Computed values

1. H₂SeO₃ [P1], 6 GPa: PBE0@PBE computed smallest direct gap 7.091 eV
2. AlGa₂ScIn₂N₆ [Cm], under uniaxial strain of +1% in the [001] direction, other dimensions fixed: PBE computed smallest direct gap 1.403 eV
3. ordered AlSb₀.₇₅As₀.₂₅ [P-43m]: rSCAN computed smallest direct gap 1.235 eV
4. 6H-silicon carbide, under biaxial strain of -0.8% in the (0001) plane: HSE06 computed smallest direct gap 4.162 eV; vs observed: unstrained SiC (cubic, F-43m): smallest direct gap = 6.0 eV (300 K)